First-principles data

When the initial uptake of tetrakis(dimethylamido)hafnium after the inhibitor (dimethylamino)trimethylsilane (100 Pa; a layer with a one-molecule gap in each cell wherever it stays) on bare W(110) versus amorphous Si3N4 with 4.3 NH2 and 4.3 NH per nm² (precursor at 10 Pa) is calculated with transition-state theory on rev-vdW-DF2//r2SCAN+rVV10 (no better than guessing on published processes) (remark: this method missed its lab check on sticking probabilities; first steps on ideal surfaces, not a film's selectivity; one patch of a glass that a learned potential made; the slab has a lower form; this approach missed its lab check on selectivity; uptake on W(110) may be too high), the log10 of the uptake selectivity for W(110) over Si3N4 (ratio of rates) at 150 °C is 3.5, the log10 of the uptake selectivity for W(110) over Si3N4 (ratio of rates) at 250 °C is 4.9 and the log10 of the uptake selectivity for W(110) over Si3N4 (ratio of rates) at 350 °C is 5.8.